Simulation summary

Crystal, Space group, Method, net spin moment [μ_B/atom]
BCLi, No. 140, HSE06, 0.0
wurtzite-stannite Cu2HgS4Si, -, r2SCANh, 0.0